ωB97M-V/SMD//B3LYP-D4 with no outer waters gives Ru(C₃H₁₀N₂)(H₂O)₄³⁺ (aq) (octahedral, doublet, ligand bound by 2 amine N; ligand, in any protonation state: 1,3-diaminopropane) a WBI(Ru–N_amine) of 0.51, a lowest Wiberg index between ruthenium and an aqua ligand of 0.28 and a largest Ru–O(water) Wiberg bond index of 0.41.

ωB97M-V/SMD//B3LYP-D4 with no outer waters predicts that the aqueous species Ru(C₂H₈N₂)(OH)(H₂O)₃²⁺ (octahedral, doublet, ligand bound by 2 amine N; ligand, in any protonation state: ethylenediamine) has a WBI(Ru–N_amine) of 0.48, a WBI of the Ru–O(hydroxide) bond of 0.76, a lowest Wiberg index between ruthenium and an aqua ligand of 0.26 and a largest Ru–O(water) Wiberg bond index of 0.28.

ωB97M-V/SMD//B3LYP-D4 with no outer waters gives the aqueous species Ru(NH₂OH)₂(OH)(H₂O)₃²⁺ (octahedral, doublet, ligand bound by 2 amine N, protonated at O on N ×2; ligand, in any protonation state: hydroxylamine) a WBI(Ru–N_amine) of 0.47, a WBI of the Ru–O(hydroxide) bond of 0.74, a lowest Wiberg index between ruthenium and an aqua ligand of 0.27 and a largest Ru–O(water) Wiberg bond index of 0.31.